We ran r²SCAN-L on Ac2SeSBr2 in P-4m2 (remark: doubtful: it includes the strain energy of another functional's geometry) and found that its alloy formation enthalpy from the P4/nmm parent compounds AcSBr and AcSeBr is 11.21 meV/atom.